Computed values

| Crystal | Symmetry | Method | Remark | Average electron effective mass [m₀] |
|---|---|---|---|---|
| Sc$_{2}$InGa$_{2}$N$_{5}$ | I4mm | MS1 | - | 0.09 |
| CdZn$_{2}$Se$_{2}$Te | P3m1 | TASK | - | 0.15 |
| CdZn$_{5}$STe$_{3}$Se$_{2}$ | Cm | r2SCAN meta-GGA | - | 0.13 |
| KNa2Au3P2 | R-3m | rev-vdW-DF2 | doubtful: the gap is so narrow that the bands may be inverted | 0.22 |
| K$_{2}$CuIrH$_{6}$ | P$\bar{3}$m1 | vdW-DF-cx | - | 0.72 |
| YCoH$_{6}$ | R$\bar{3}$m | r2SCAN meta-GGA | - | 0.68 |
| Cs$_{4}$SiGeS$_{6}$ | Cm | r2SCAN+D3(BJ)-ATM | doubtful | 2.00 |
| NaScMnCl$_{6}$ | P312 | r2SCAN+rVV10 | doubtful | 2.61 |
| Ba2MgSb2 | Cmc21 | AK13 | - | 0.46 |
| RbMgH2F | P4/mmm | DFT-LDA | - | 0.39 |
| MgZnGa$_{4}$O$_{8}$ | R3m | r2SCAN meta-GGA | - | 0.27 |
| MgZn$_{4}$S$_{3}$Se$_{2}$ | R3m | r2SCAN meta-GGA | - | 0.19 |
| Zn$_{3}$STe$_{2}$ | Cmc2$_{1}$ | r2SCAN meta-GGA | - | 0.14 |
| SrO$_{3}$ | Aea2 | vdW-DF3-opt2 | - | 1.32 |
| Ti2Pt2InSb | I-42d | r2SCAN meta-GGA | doubtful | 0.73 |
| BaCaSn$_{3}$O$_{8}$ | Cm | r2SCAN+rVV10 | - | 0.36 |